Computed values

optPBE-vdW predicts that a neutral Cu vacancy (site 5 of 5) in LaCu10In [Pmmm] (24-atom cell, from the pure elements) (remark: doubtful: it includes the strain energy of another functional's geometry) has a formation energy E_f of 0.7 eV.
HSE06 predicts that a neutral Zr vacancy (site 2 of 3) in Zr10Ga6C [P-31m] (34-atom cell, from the pure elements) (remark: doubtful: it includes the strain energy of another functional's geometry) has a formation energy E_f of 2.6 eV.
PBEsol gives a neutral Pt-on-Nb antisite (site 2 of 6) in Nb14RuPt [Cmmm] (32-atom cell, from the pure elements) a formation energy E_f of -1.6 eV.
PBEsol gives a neutral sodium vacancy (V_Na) (site 1 of 2) in InYNa₂I₆ [R3, No. 146] (supercell size: 30 atoms, reference: pure elements) a formation energy E_f of 2.6 eV.
HSE06 predicts that a neutral nickel vacancy (V_Ni) (site 2 of 3) in Ni₄MnY₂P₃ [P4̄m2, No. 115] (supercell size: 40 atoms, reference: pure elements) (remark: doubtful: it includes the strain energy of another functional's geometry) has a formation energy E_f of 1.1 eV.
GAM predicts that a neutral bismuth vacancy (V_Bi) (6-fold site) in Bi₄As₃ [R3̄m, No. 166] (Bi-rich case, periodic cell with 28 atoms) (remark: doubtful: it includes the strain energy of another functional's geometry) has a formation energy E_f of -0.8 eV.
PET-MAD-S 1.6 (machine-learned potential) gives a neutral As-on-Sn antisite (site 3 of 3) in Ba2Au3Sn4As [P-4m2] (30-atom cell, from the pure elements) a formation energy E_f of 0.2 eV.
r2SCAN+D3(BJ) gives a neutral Te interstitial in LaAuSTe [Pbcm] (32-atom cell, from the pure elements) a formation energy E_f of 2.5 eV.
LDA gives a neutral magnesium-on-yttrium antisite (Mg_Y) in Y₂Mg₉Sr [R3̄m, No. 166] (supercell size: 48 atoms, reference: pure elements) (remark: doubtful: it includes the strain energy of another functional's geometry) a formation energy E_f of 0.4 eV.
PBEsol predicts that a neutral iron vacancy (V_Fe) in PtFeSc₂ [Fm3̄m, No. 225] (supercell size: 32 atoms, reference: pure elements) has a formation energy E_f of 0.1 eV.
LDA predicts that a neutral bismuth vacancy (V_Bi) (4-fold site) in Bi₄Mg₅Sr [P3̄m1, No. 164] (supercell size: 40 atoms, reference: pure elements) (remark: doubtful: it includes the strain energy of another functional's geometry) has a formation energy E_f of 2.7 eV.
HSE06 gives a neutral tungsten vacancy (Vac_W) (site 3 of 4) in W₁₁V₅ [P4/mmm, No. 123] (W-rich case, periodic cell with 32 atoms) (remark: doubtful: it includes the strain energy of another functional's geometry) a formation energy E_f of 4.9 eV.
optB88-vdW gives a neutral gallium-on-tin antisite (Ga_Sn) in SnGaAg₂Se₄ [I4̄, No. 82] (supercell size: 40 atoms, reference: pure elements) (remark: doubtful: it includes the strain energy of another functional's geometry) a formation energy E_f of -1.3 eV.
LDA predicts that a neutral nickel vacancy (V_Ni) in NiLa₂N₂ [I4/mmm, No. 139] (supercell size: 25 atoms, reference: pure elements) (remark: doubtful: it includes the strain energy of another functional's geometry) has a formation energy E_f of 1.6 eV.
optB86b-vdW predicts that a neutral tantalum vacancy (V_Ta) in Ta₂Ba₃NaO₉ [P3̄m1, No. 164] (supercell size: 45 atoms, reference: pure elements) (remark: doubtful: it includes the strain energy of another functional's geometry) has a formation energy E_f of 15.9 eV.
PBEsol gives a neutral palladium interstitial (Pdᵢ) in PdIrCs₂O₆ [P3̄m1, No. 164] (supercell size: 30 atoms, reference: pure elements) (remark: not the ground state; doubtful) a formation energy E_f of 0.9 eV.
PBEsol predicts that a neutral Sn interstitial in SnSi4CGe4 [I-4m2] (50-atom cell, from the pure elements) has a formation energy E_f of 2.8 eV.
PBEsol predicts that a neutral oxygen interstitial (Oᵢ) in NbTa₂SbO₁₀ [Cm, No. 8] (supercell size: 28 atoms, reference: pure elements) has a formation energy E_f of 0.4 eV.
r²SCAN predicts that a neutral Sc vacancy (site 2 of 5) in Sc5Te2 [Cmcm] (28-atom cell, Sc-rich) has a formation energy E_f of 0.4 eV.
PET-MAD-S 1.6 (machine-learned potential) gives a neutral copper vacancy (V_Cu) (3-fold site) in covellite copper(II) sulfide (S-rich case, periodic cell with 36 atoms) a formation energy E_f of 0.2 eV.
LDA predicts that a neutral titanium interstitial (Tiᵢ) in Ti₂ZrScP₂ [I4mm, No. 107] (supercell size: 30 atoms, reference: pure elements) (remark: doubtful: it includes the strain energy of another functional's geometry) has a formation energy E_f of 4.3 eV.
LDA gives a neutral antimony vacancy (V_Sb) (site 1 of 4) in Ge₂Sb₄STe₇ [Cm, No. 8] (supercell size: 42 atoms, reference: pure elements) (remark: doubtful: it includes the strain energy of another functional's geometry) a formation energy E_f of 1.7 eV.
SevenNet-0 (machine-learned potential) predicts that a neutral copper vacancy (Vac_Cu) in VCuAg₂Te₄ [P4̄2m, No. 111] (supercell size: 32 atoms, reference: pure elements) has a formation energy E_f of 0.5 eV.
MACE-MPA-0 (machine-learned potential) gives a neutral Hf-on-Pt antisite (site 3 of 4) in Hf2Pt9Bi [P4/mmm] (24-atom cell, from the pure elements) a formation energy E_f of 0.7 eV.